| formula | symmetry | case | theory | result |
|---|---|---|---|---|
| Sc2FeGa4Sn2 | I4/mmm | +0.75% biaxial strain in the (001) plane | MACE-MPA-0 (machine-learned potential) | energy relative to the unstrained cell 0.849 meV/atom; mean in-plane stress, positive in tension 0.910 GPa |
| tetragonal AuGaSnSe₄ | I4̄ | - | HSE06 | volume 27 Å³/atom |
| trigonal Na₂SrSe₂ | P3̄m1 | (112̄0)-plane biaxial strain: -1% | PBEsol | mean electron effective mass 0.22 m_e |
| orthorhombic ZrNbNi₂Ge₂ | Pmn2₁ | - | r²SCAN | density 8.361 g/cm³; mean distance to the nearest neighbour 2.480 Å; lattice constant a 3.830 Å; lattice constant b 6.403 Å; lattice constant c 7.237 Å; mean distance from the Nb site to its 16 nearest neighbours 2.997 Å |